{"formula": "H-terminated Si(111) (initially one H per surface Si) with 7.8 H atoms per nm² replaced by Br", "case": "recoil ejection of Br from the surface, outermost Br atom with 1 Br-Si bond to the surface, recoil along the outward surface normal, 1.15 nm² cell, 0 K", "xc": "r2SCAN", "remark": "Bader's method divides the host's own bonds unreliably", "mean Bader charge on the bonded Si neighbors before the kick [e]": 0.67}